crystal & system & theory & remark & high-frequency dielectric constant along a & bb component of the electronic dielectric tensor & high-frequency relative permittivity parallel to the c axis \\
\hline
Ti-substituted BaTiO3 perovskite (1 Ti replacing Ba, 1 Ba vacancy, 8-f.u. cell) & most stable of the arrangements considered, mechanically free, symmetry Pm, pseudocubic a, b, c from shortest to longest & PBEsol on r²SCAN+rVV10 geometries & this method missed its lab check & 5.75 & 5.76 & 4.95 \\
Ga/W co-substituted anatase TiO2 with 2 Ga and 1 W on the Ti sublattice per 16 f.u. & lowest-energy config. found, stress = 0, SG P-4m2, ideal anatase axes, a ≤ b & PBEsol on r²SCAN+rVV10 geometries & this method missed its lab check & 6.42 & 6.42 & 5.93 \\
rutile-structured TiO2 with 2 aluminum substituted for titanium and 1 missing oxygen atom per 16 formula units & most energetically favorable configuration examined, (101) film with -1% biaxial misfit strain, symmetry P1, ideal rutile parent-cell axes & PBEsol on r²SCAN+rVV10 geometries & this method missed its lab check; the rutile cell can't hold a distortion that may lower it; for one orientation of the dopants & 6.29 & 6.27 & 7.66 \\
TiO2 in the rutile structure with Ti partially replaced by La and V (1 and 1, respectively, in 8 formula units) & minimum-energy configuration among those examined, no residual stress, sp. gr. P1, rutile parent-cell axes (a ≤ b) & PBEsol on r²SCAN+rVV10 geometries & this method missed its lab check; the rutile cell is partly reconstructed & 5.66 & 5.62 & 6.32 \\
perovskite SrTiO3 with 2 La for Sr and 1 Sr vacancy in 4 formula units & lowest arrangement found, stress-free, space group Amm2, pseudocubic axes a ≤ b ≤ c & r²SCAN+rVV10 & not checked against measurements; from finite fields, so perhaps 2-3% low & 5.69 & 5.69 & 5.64 \\
superlattice of alternating rutile TiO2 and SiO2 layers in the (101) orientation & 2/1 cation-layer sequence, stress-free, sp. gr. P21/c, ideal rutile axis convention & DFT-PBEsol & the same calculation in PBEsol on the r2SCAN+rVV10 structure missed its lab check & 5.68 & 5.92 & 6.75 \\
TiO2 anatase & (100) film at +3% biaxial strain, space group Imma, the ideal anatase cell's axes & DFT-PBEsol & the same calculation in PBEsol on the r2SCAN+rVV10 structure missed its lab check & 7.12 & 6.46 & 6.20 \\
rutile TiO2 & (001) film strained 25% of the way to the lattice of IrO2, space group P42/mnm, the ideal rutile cell's axes a ≤ b & PBEsol on r²SCAN+rVV10 geometries & this method missed its lab check & 7.47 & 7.47 & 8.81 \\